{"formula": "surface of dried amorphous SiO2, with exposed Si atoms under strain and 1.4 free OH per square nanometre", "case": "surface Si atom (bonded to 4 O, and to N of the adsorbate; 1.4 Å below the adsorbate-free surface's top heavy atom) beside intact adsorbed HfCp(NMe2)3, coverage 0.69 per nm²", "xc": "r²SCAN ΔSCF on r²SCAN+rVV10 geometries", "remark": "its lab check passed, but had no case like this; one small patch, and a learned potential made the glass; the surface is metastable, as it has a lower form; partly dissociated, with a bond stretched by over 18%", "Si 2p3/2 binding energy (referenced to the vacuum level of the adsorbate-free surface, calibrated to one measured line) [eV]": 109.01, "ΔBE(Si 2p3/2) vs. the substrate peak [eV]": 0.20, "initial-state contribution to the Si 2p3/2 core-level shift relative to the substrate peak [eV]": 0.70, "core-hole screening contribution to the Si 2p3/2 BE shift relative to the substrate signal [eV]": -0.50}
{"formula": "phosphorus–chromium neutral-atom pair in isolation", "case": "lowest electronic state found, relative to the separate atoms", "xc": "scalar-relativistic Hartree-Fock", "remark": "not checked against measurements", "interaction energy at a separation of 0.5 Å [eV]": 769.6, "interaction energy at a separation of 0.6 Å [eV]": 457.3, "interaction energy at a separation of 0.7 Å [eV]": 288.1, "interaction energy at a separation of 0.8 Å [eV]": 178.0, "interaction energy at a separation of 0.9 Å [eV]": 108.9, "interaction energy at a separation of 1 Å [eV]": 68.45}
{"formula": "amorphous In-Zn oxide (In:Zn = 1:5)", "case": "O atom (bonded to 1 In and 3 Zn; to 4 Zn without the defect; 3.00 Å from the defect) at interstitial H (charge -1; as a hydroxyl; nearest metals Zn at 2.4 Å, Zn at 2.5 Å, Zn at 2.5 Å, Zn at 2.6 Å and Zn at 2.7 Å)", "xc": "LAK on r²SCAN geometries", "remark": "such values missed their lab check; a learned potential made the glass; metals trap two of the electrons, and in HSE06 such forms are almost never as stable as charge +1; includes a lasting rearrangement of the glass", "electric quadrupole coupling constant C_Q of the O-17 nucleus [MHz]": -1.06}
{"formula": "hydroxylated (-111) surface of monoclinic HfO2 with 2.3 terminal and 2.3 bridging OH groups per nm²", "case": "O atom (bonded to C, and to Hf of the surface; one of 2 alike) of intact adsorbed tricarbonyl(2,3-dimethylbutadiene)ruthenium, coverage 0.76 per nm²", "xc": "PBEsol ΔSCF on r²SCAN+rVV10 geometries", "remark": "its lab check passed, but had no case like this", "O 1s binding energy (referenced to the vacuum level of the adsorbate-free surface, calibrated to one measured line) [eV]": 539.13, "ΔBE(O 1s) vs. the substrate peak [eV]": 3.78}
{"formula": "CHCHCHCH(a) → CHCHCHC(a) + H(a) on the Si-terminated (111) face of TiSi2, Strukturbericht C54", "xc": "harmonic transition-state theory on r²SCAN+rVV10//rev-vdW-DF2", "remark": "the same calculation in rev-vdW-DF2 missed its lab check on barriers", "decadic logarithm of the forward rate coefficient in s⁻¹ at 200 °C": 3.1, "decadic logarithm of the forward rate coefficient in s⁻¹ at 300 °C": 4.9, "decadic logarithm of the forward rate coefficient in s⁻¹ at 400 °C": 6.2}
{"formula": "pristine copper (111) substrate", "case": "Cl atom (bonded to Zr, and to Cu of the surface; one of 4 alike) of intact adsorbed ZrCl4, coverage 1.14 per nm²", "xc": "RPBE ΔSCF on r²SCAN+rVV10 geometries", "remark": "not checked against measurements", "Cl 2p3/2 binding energy plus the adsorbate-free surface's work function minus the 2p3/2 binding energy of Cl bonded to Zr in gaseous ZrCl4 [eV]": -2.83}
{"formula": "electron-attachment-induced cleavage of vapor-phase ClOF into neutral ClO and the atomic fluorine anion", "xc": "ωB97M-V//ωB97X-D3(BJ)", "remark": "not checked against measurements", "0 K thermochemical threshold energy [eV]": -1.80}
{"formula": "O2 adsorbed on OH-terminated amorphous InGaZnO4 (6.9 OH nm⁻²)", "case": "coverage 0.86 per nm², intact", "xc": "RPBE-D3//r²SCAN+rVV10", "remark": "not checked against measurements; one small patch, and a learned potential made the glass; the surface is metastable, as it has a lower form", "binding energy to the surface (negative if bound) [eV]": -0.13}
{"formula": "surface reaction Mo(C2H5)F2_ads → Mo(C2H5)F_ads + F_ads on single-crystal Mo(110)", "xc": "rev-vdW-DF2", "remark": "this method puts whole depositions too far uphill", "reaction energy for separately adsorbed reactants and products [eV]": -0.41}
{"formula": "aluminum–gold neutral-atom pair in isolation", "case": "lowest electronic state found, head-on collision, by centre-of-mass energy", "xc": "scalar-relativistic CCSD(T)", "remark": "not checked against measurements", "minimum interatomic separation R_min in a collision at 1 eV [Å]": 1.749, "minimum interatomic separation R_min in a collision at 3 eV [Å]": 1.674, "minimum interatomic separation R_min in a collision at 10 eV [Å]": 1.515, "minimum interatomic separation R_min in a collision at 30 eV [Å]": 1.305, "minimum interatomic separation R_min in a collision at 100 eV [Å]": 1.048, "minimum interatomic separation R_min in a collision at 300 eV [Å]": 0.806}
{"formula": "Ta", "sg": "Im-3m", "case": "jump of one solute Mo atom into a neighboring Ta vacancy, 2.86 Å jump with fractional vector 0.5, 0.5, 0.5", "xc": "RPBE", "remark": "not checked against measurements", "migration barrier [eV]": 0.83}
{"formula": "the gas-phase ion-pair formation e⁻ + Ga(allyl)2 → Ga(allyl)⁺ + allyl⁻ + e⁻", "xc": "ωB97M-V//ωB97X-D3(BJ)", "remark": "not checked against measurements", "0 K thermochemical threshold energy [eV]": 7.32}
{"formula": "the reaction CH3CHCH2* → CH3CHCH* + H* on Co/Si-terminated CoSi2(110)", "xc": "RPBE//rev-vdW-DF2", "remark": "the barrier may be too low, as DFT didn't follow the whole path", "forward barrier Ea,fwd, referenced to the adsorbed reactant [eV]": 1.07, "TS energy vs. gas-phase reactant [eV]": 0.46}
{"formula": "an adlayer of atomic C on Ni/Si-terminated NiSi(111)", "case": "1.16 nm² cell", "xc": "rev-vdW-DF2", "WF at 0.9 per nm² [eV]": 4.84, "Bader net charge per adsorbed species (mean) at 0.9/nm² [e]": -2.21, "WF at 5.2 per nm² [eV]": 4.81, "Bader net charge per adsorbed species (mean) at 5.2/nm² [e]": -2.20}
{"formula": "Σ75 (7-51)[11-2] symmetric tilt grain boundary in rock-salt TaC", "xc": "DFT-r2SCAN", "remark": "a lower structure may exist; may depend on the cell's size", "shortest distance between two carbon atoms [Å]": 1.40, "minimum C-Ta distance [Å]": 2.06, "shortest distance between two tantalum atoms [Å]": 2.75}
{"formula": "layered Ruddlesden-Popper perovskite Ba3Ti2O7", "case": "(001) film at -2% biaxial strain, space group I4/mmm, the ideal Ruddlesden-Popper cell's axes a ≤ b", "xc": "PBEsol on r²SCAN+rVV10 geometries", "remark": "not checked against measurements", "mean Born dynamical charge of barium in the a direction [e]": 2.76, "bb component of the Born effective charge tensor averaged over Ba sites [e]": 2.76, "average dynamical effective charge of barium in the c direction [e]": 2.82, "mean Born dynamical charge of titanium in the a direction [e]": 7.12, "bb component of the Born effective charge tensor averaged over Ti sites [e]": 7.12, "average dynamical effective charge of titanium in the c direction [e]": 5.46}
{"formula": "α-In2Se3 bilayer with inward-facing fourfold-coordinated sides along the AcBbA BcCaB → AcBbA CaAbC sliding path", "case": "under a vertical pressure of 1 GPa, sites lettered from the bottom, anions in capitals", "xc": "DFT (LDA)", "remark": "the same calculation in r2SCAN+rVV10 missed its lab check; a layer's own planes slip at some shifts, so it may keep its form only by symmetry", "shear domain wall width (Frenkel-Kontorova model) [nm]": 2.62}
{"formula": "reaction Si2* → 2 Si* on Ru/Si-terminated CsCl-type RuSi(110)", "xc": "RPBE//rev-vdW-DF2", "forward barrier Ea,fwd, referenced to the adsorbed reactant [eV]": 0.82}
{"formula": "rock salt zirconium(III) nitride", "xc": "RPBE", "remark": "not checked against measurements", "total Fermi surface area, summed over both spins [Å⁻²]": 45.1, "average Fermi velocity [×10⁵ m/s]": 10.2, "Fermi-level DOS per atom [states/(eV atom)]": 0.345}
{"formula": "H-passivated Si(001)-(2×1)", "case": "reaction Si3H8(g) + H* → SiH3* + Si2H6(g) (exchange with a surface group; the molecule's Si atom gives one of its own H atoms to the leaving group, and takes the surface's) at a surface Ge atom next to Si, 2.36 nm² cell", "xc": "transition-state theory on HSE06-D3(BJ)//r²SCAN+rVV10", "remark": "not checked against measurements", "log10 r (r in s⁻¹ per free site), from the gas phase at 1 Torr and 400 °C": -7.6, "log10 r (r in s⁻¹ per free site), from the gas phase at 1 Torr and 600 °C": -5.6, "log10 r (r in s⁻¹ per free site), from the gas phase at 1 Torr and 800 °C": -4.3, "log10 r (r in s⁻¹ per free site), from the gas phase at 1 Torr and 1000 °C": -3.3, "log10 of the rate coefficient in s⁻¹ for crossing the barrier out of the adsorbed state at 400 °C": -0.1, "log10 of the rate coefficient in s⁻¹ for crossing the barrier out of the adsorbed state at 600 °C": 2.8}
{"formula": "SiI(ads) on Mo5Si3(110) with Si termination", "xc": "optB88-vdW//rev-vdW-DF2", "remark": "the same calculation in rev-vdW-DF2 missed its lab check", "ΔE_form with SiH4, HI and H2 gases as the energy reference [eV]": -1.53}
{"formula": "amorphous GeS2 network", "case": "reaction Ge-S + HF → Ge-F + H-S of one molecule with one Ge-S bond, at one 2.25 Å bond picked for a low transition state, with the attacked Ge bonded to 4 S, and the leaving S to 2 Ge at an angle of 104° to the bond", "xc": "PBE0-D3(BJ) on r²SCAN+rVV10 geometries", "remark": "a learned potential made the glass", "computed Eg(Γ) before the molecule arrives [eV]": 2.79, "computed band gap Eg of the simulation cell (Γ point, pre-reactive complex) [eV]": 2.23, "computed band gap Eg of the simulation cell (Γ point, product) [eV]": 3.01}
{"formula": "C", "sg": "Fd-3m", "case": "interstitial Al, charge -1, no free-carrier scattering, 1e20 defects/cm³", "xc": "HSE06 (partly with r²SCAN force constants) + T-matrix and Boltzmann transport", "remark": "the same calculation in r2SCAN missed its lab check on dopants that give free carriers; from a small supercell, whose images affect the defect strongly", "average rate of phonon scattering by defects at 4 THz from bond-stiffness changes alone [ns⁻¹]": 0.77, "average rate of phonon scattering by defects at 6 THz from bond-stiffness changes alone [ns⁻¹]": 4.5, "average rate of phonon scattering by defects at 8 THz from bond-stiffness changes alone [ns⁻¹]": 18, "average rate of phonon scattering by defects at 12 THz from bond-stiffness changes alone [ns⁻¹]": 140, "average rate of phonon scattering by defects at 16 THz from bond-stiffness changes alone [ns⁻¹]": 230, "average rate of phonon scattering by defects at 24 THz from bond-stiffness changes alone [ns⁻¹]": 230}
{"formula": "Ru(EtCp)2 adsorbed on Ru(10-15)", "xc": "RPBE//rev-vdW-DF2", "remark": "the same calculation in rev-vdW-DF2 missed its lab check", "ΔE_ads (negative for stable adsorption) [eV]": 0.29, "formation energy (reference species: Ru(s), CH4(g), H2(g)) [eV]": 16.29}